First-principles data

Compound	Space group	Theory	Minimum optical phonon frequency ω_min at the Γ point (imaginary modes negative) [cm^-1]
Ta2RuNiSn2	I-42d, no. 122	MACE-MPA-0 (machine-learned potential)	77.64